## EuGe2-type SrGe2
DFT-r2SCAN results
shear modulus: 33 GPa
Young's modulus E: 81 GPa

## Ag3SbS4 in Pmn2_1, No. 31, N_i
the study of a defect (r2SCAN, against HSE06's band edges) results
defect formation energy at mid-gap under the most favorable growth conditions: 3.48 eV
interstitial formation energy at mid-gap (elemental reference): 2.45 eV

## MgGeP2 in I-42d, (110) surface
r2SCAN+rVV10 results
remark: about 0.3 eV less on a face of like energy
semilocal EA: 3.84 eV
ionisation energy I at the semilocal level: 5.52 eV

## RuInO4 in P2/c, No. 13, temperature: 1600
PET-OMat results
spread in axial thermal expansivity (largest minus smallest) from 300 to 1600 K, by molecular dynamics with a foundation-model potential: 17.1 ppm/K

## GaPtSr in P2_13, No. 198, H_i
DFT-r2SCAN results
change in total cell magnetisation on addition of one hydrogen atom: 0.00 μB

## ZnSr2TeO6(2 0 -1) slab in C2/m, No. 12
DFT-r2SCAN results
remark: perhaps lowered by a distortion
surface energy σ: 1.12 J/m^2

## ZrPd2Ge(11-20) slab in P6_3/mmc, No. 194, slab: large
DFT-r2SCAN results
hydrogen adsorption energy calculated with the r²SCAN functional: -0.82 eV

## TlGaTe2 in I4/mcm
DFT-HSE06 results
magnetization M: 0.00 μ_B/atom

## GaMgAgSe3 in C222_1, No. 20
DFT-HSE06 results
theoretical direct band gap: 2.01 eV
theoretical E_gap with SO coupling: 1.94 eV

## AuPd5Te(1 1 2) slab in P4/mmm, No. 123
DFT-r2SCAN results
surface energy σ: 1.06 J/m^2

## Hf4BN3 in C2/m, No. 12
DFT-r2SCAN results
atomic volume: 12.2 Å^3/atom

## aragonite CaCO3
DFT-r2SCAN results
density ρ: 2.97 g/cc
signed distance to the hull of all other phases (positive above): -223 meV atom⁻¹
atomisation energy per atom: 6.08 eV atom⁻¹
observed: density 2.94 g/cm³ (aragonite, specific gravity); CaCO3 (R-3c): cohesive energy 2849.3 kJ/mol (298.15 K, enthalpy of atomisation at 298 K)

## Bi2O2Te in I4/mmm
DFT-PBEsol results
atomic volume: 19.9 Å^3/atom

## V2NaO4 in C2/c, No. 15
r2SCAN+U results
heat of formation: -2.40 eV atom⁻¹

## GaNaTe2 in I4/mcm, No. 140
DFT-HSE06 results
theoretical direct band gap: 1.09 eV
theoretical E_gap with SO coupling: 0.82 eV

## Pd5Mg2Sb in Pbam, No. 55
DFT-r2SCAN results
heat of formation: -0.64 eV atom⁻¹

## Hf3C2(0 1 0) slab in Fddd, No. 70
DFT-r2SCAN results
surface energy σ: 2.09 J/m^2

## BiCd4O10B3 in Cm, No. 8
DFT-r2SCAN results
magnetization M: 0.00 μ_B/atom

## LaCuGa2 in Cmcm
DFT-r2SCAN results
density ρ: 6.98 g/cc
signed distance to the hull of all other phases (positive above): 14 meV atom⁻¹
atomisation energy per atom: 3.98 eV atom⁻¹
DOS(EF): 0.56 per eV per atom

## InBa(1 1 0) slab in Cmcm, No. 63
DFT-r2SCAN results
surface energy σ: 0.56 J/m^2

## Bi2Ta3S6 in P63/mcm
DFT-r2SCAN results
magnetization M: 0.00 μ_B/atom

## Ge2ON2(0 0 1) slab in Cmc2_1, No. 36
DFT-r2SCAN results
remark: may be polar
surface energy σ: 1.92 J/m^2

## PF5 in P63/mmc
DFT-HSE06 results
theoretical direct band gap: 10.11 eV

## TaCu2RbTe4 in Ama2, No. 40
r2SCAN+rVV10 results
density ρ: 6.08 g/cc
signed distance to the hull of all other phases (positive above): -5 meV atom⁻¹
atomisation energy per atom: 3.96 eV atom⁻¹

## HfNi2Si in P6_3/mmc, No. 194
DFT-r2SCAN results
density ρ: 10.00 g/cc
atomisation energy per atom: 5.86 eV atom⁻¹
DOS(EF): 0.65 per eV per atom

## cubic NiP2 in Pa-3
DFT-r2SCAN results
heat of formation: -0.43 eV atom⁻¹
observed: NiP2 (C2/c): formation enthalpy -40 kcal/mol (298 K)

## Cd2Al2O5 in R3m
DFT-HSE06 results
electron complexity factor (HSE06): 1
me* (HSE06, lightest direction): 0.28 m0
effective mass m* of electrons along the axis of largest mass from the HSE06 hybrid functional: 0.36 m0
HSE06 minimum direct CB1–CB2 splitting near the CBM: 1.65 eV
assured Fermi surface complexity factor for electrons from HSE06: 1
assured electron DOS mass mde calculated with the HSE06 hybrid functional: 0.32 m0

## ordered In0.5Ga0.5AlO3 in Cm, No. 8
r2SCAN+rVV10 results
density ρ: 5.19 g/cc
signed distance to the hull of all other phases (positive above): 72 meV atom⁻¹
atomisation energy per atom: 5.66 eV atom⁻¹

## Pd5MnSi in P4/mmm, No. 123
DFT-r2SCAN results
density ρ: 9.70 g/cc
signed distance to the hull of all other phases (positive above): 3 meV atom⁻¹
atomisation energy per atom: 4.59 eV atom⁻¹
DOS(EF): 0.31 per eV per atom

## Pd4Sn in Cmmm
DFT-r2SCAN results
density ρ: 10.40 g/cc
signed distance to the hull of all other phases (positive above): 134 meV atom⁻¹
atomisation energy per atom: 4.21 eV atom⁻¹
DOS(EF): 0.49 per eV per atom

## In2ZnGeN4(1 1 0) slab in I-42m, No. 121
r2SCAN+rVV10 results
remark: from the mean of two faces 0.9 eV apart
semilocal EA: 4.92 eV
ionisation energy I at the semilocal level: 5.79 eV

## Ba3Ag11 in Immm
DFT-r2SCAN results
density ρ: 7.80 g/cc
signed distance to the hull of all other phases (positive above): 21 meV atom⁻¹
atomisation energy per atom: 2.87 eV atom⁻¹
DOS(EF): 0.32 per eV per atom